Calculated properties

The (11-20) surface of CaPtAl<sub>2</sub> in R3m, #160 (8.6-Å-thick slab) was studied in HSE06, where its electronic density of states near the Fermi level (within about 0.2 eV) equals 0.380 states/eV per atom.
Within PBEsol, the point defect Ag<sub>Ni</sub> in IrCoNiAl<sub>3</sub> in P3m1, #156 (substituted fraction x = 1/6) is found to have an electronic density of states near the Fermi level (within about 0.4 eV) of 0.579 states/eV per atom and a maximum site-projected spin moment of 0.002 Bohr magnetons.